1. melt-quenched amorphous InGaZnO4 (quench rate 3 K/ps), O atom (bonded to 2 In, 1 Ga and 1 Zn at 1.85 to 2.19 Å), quenched sample no. 4, free of defects: DFT (r2SCAN) (remark: such values missed their lab check; a learned potential made the glass; the sign means little, as η is near 1) NQCC C_Q for ¹⁷O -2.50 MHz, quadrupolar asymmetry parameter η_Q 0.94